crystal; symmetry; theory; magnetic moment per atom [Bohr magnetons per atom]
Mo3Sb; Pm-3n; r2SCAN; 0.00
Ga2PdPt; Fm-3m; r2SCAN; 0.00
ClNaNb4O5; P4/mmm; r2SCAN; 0.00
CrO3Rh; R-3; HSE06; 0.00
Ca16O32PbSi7; Pm; PBE0; 0.00
Ni2Sb; P4/nmm; r2SCAN; 0.00
As2Br3Cd4Cs5Te2; P4/mmm; r2SCAN; 0.00
BaGe2N4Sc6; P4/mmm; r2SCAN; 0.00
CdN14P8; Cmce; r2SCAN+rVV10; 0.00
SrPdSn2O6; Cmmm; r2SCAN+rVV10; 0.00
Ta2Zr; I4/mmm; PBEsol; 0.00
AgAu2TaTe4; P-42c; r2SCAN+rVV10; 0.00